First-principles data

When wurtzite-structure ZnO with 25% of its cation sites occupied by Cd ((0001) film, 0% biaxial strain, one Zn36Cd12O48 SQS) is calculated with DFT-LDA (remark: not checked against measurements; the gap is narrow, which makes responses unsure), the electromechanical coupling coefficient k_t² is 9.0 %.